Q: What does r²SCAN+rVV10 give for MoF6 adsorbed on a full inhibitor layer of pyridine (bound by pyridine → C5H4N* + ½ H2; 4.6 per nm²) on clean molybdenum (110) surface (supercell area of 1.54 nm²) (remark: the adsorbed precursor is ionized, so this holds only at about one per cell)?
A: The shortest fluorine–hydrogen distance, from the molecule to an inhibitor is 2.23 Å, the height of the precursor Mo atom above the topmost heavy atom of the undisturbed layer is 1.8 Å and the sum of the Bader net atomic charges over the adsorbed molecule is -1.04 e.